First-principles data

r²SCAN+D3(BJ) run on AgBrCl [P2₁/m], 2D sheet, 1 layer finished: energy of cleavage = 0.29 J/m^2